Simulation summary

C14 CeOs2(10-10) surface
functional: PBE
electron work function: 3.01 eV

platinum thallium antimonide (Pt2TlSb) (No. 187), (11-20) surface
functional: r2SCAN+rVV10
electron work function: 4.64 eV

RaPdZn intermetallic (No. 194), (10-10) surface
functional: r2SCAN
electron work function: 3.25 eV

nickel silicide (Ni2Si) (No. 62), (012) surface, no spin
functional: r2SCAN
electron work function: 4.95 eV
experiment: Ni2Si (Pnma): work function 4.79 eV (polycrystal)

LaRh intermetallic (No. 194), (10-11) surface
functional: PBE
electron work function: 3.19 eV

ZrAsS(111) surface (No. 129)
functional: r2SCAN+rVV10
electron work function: 3.81 eV

SrAg2Si2 (I4/mmm), (103) surface
functional: PBE
electron work function: 3.70 eV

C11b HfPd2(110) surface
functional: r2SCAN
electron work function: 4.18 eV

LuSi (I41/amd), (001) surface
functional: PBE
electron work function: 2.64 eV

calcium yttrium copper silicide (CaY2Cu3Si3) (No. 187), (0001) surface
functional: r2SCAN
electron work function: 1.79 eV

cesium platinum phosphide (CsPt2P2) (No. 139), (001) surface
functional: r2SCAN+rVV10
electron work function: 0.74 eV

α-BaAl2Ge2(001) surface
functional: r2SCAN
electron work function: 2.91 eV

barium platinum oxide (Ba3PtO) (No. 63), (011) surface
functional: r2SCAN+rVV10
electron work function: 2.66 eV

SrNiGe (Pnma), (100) surface, no spin
functional: r2SCAN
electron work function: 3.04 eV

CaBeGe (P4/nmm), (001) surface
functional: r2SCAN+rVV10
electron work function: 2.19 eV

ThAl2 (P6/mmm), (11-20) surface
functional: r2SCAN+rVV10
electron work function: 4.15 eV